Within rev-vdW-DF2, solid Ir(C7H5O2)(CO)2 (C7H5O2 has SMILES O=c1cccccc1[O-]) (molecular crystal, space group P21/c, 4 formula units per primitive cell, hypothetical packing copied from the Rh analogue) is found to have a mean Ir-C bond length of 1.844 Å, a mean Ir-O bond length of 2.046 Å, a shortest intermolecular O-H contact of 2.50 Å, a shortest intermolecular C-C contact of 3.35 Å, a shortest intermolecular C-H contact of 2.83 Å and a shortest intermolecular Ir-Ir contact of 3.47 Å.